Computed values

| Compound | Space group | Case | Functional | Mean lattice constant a (of the host's cell) [Å] |
|---|---|---|---|---|
| InP (indium phosphide) | F-43m, no. 216 | ordered Y-for-In substitution (1 per 8 In sites), In₇YP₈ (F-43m), uncharged cell | RPBE | 6.068 |
| TiN (titanium nitride) | Fm-3m, no. 225 | ordered F-for-N substitution (1 per 8 N sites), neutral Ti8N7F cell of symmetry Fm-3m | DFT-PBEsol | 4.242 |